Computed values

Ba3Sr3As4P2 (P-62m), neutral As-on-P antisite, 36-atom cell, from the pure elements | hybrid DFT (HSE06) (remark: doubtful: it includes the strain energy of another functional's geometry) | formation energy: -0.2 eV
LaPtSi2 (Cmcm, No. 63), neutral V(La), 32-atom cell, from the pure elements | hybrid DFT (HSE06) (remark: doubtful: it includes the strain energy of another functional's geometry) | formation energy: 5.3 eV
BiGaO3 (Pmc21), neutral O vacancy (site 1 of 3), 30-atom cell, from the pure elements | DFT (PBEsol) | formation energy: 4.3 eV
PtAgCuAl9 (P4mm, No. 99), neutral Al(Pt), 48-atom cell, from the pure elements | DFT (PBEsol) | formation energy: 1.7 eV
Sc5Cu2 (C2/c, No. 15), neutral Cu(Sc) (next to 2 Cu), 28-atom cell, Cu-rich | hybrid DFT (HSE06) (remark: doubtful: it includes the strain energy of another functional's geometry) | formation energy: 0.3 eV
CsGeO6I (P312, No. 149), neutral Li(i), 27-atom cell, from the pure elements | hybrid DFT (HSE06) | formation energy: -1.8 eV
Nb2IrSi2 (C2/m, No. 12), neutral V(Ir), 30-atom cell, from the pure elements | DFT (r2SCAN) | formation energy: 1.7 eV
Pb5SSe3Te (I4mm, No. 107), neutral V(Pb) (next to 1 S and 5 Se), 30-atom cell, from the pure elements | PET-MAD-S 1.6 (machine-learned potential) | formation energy: 1.7 eV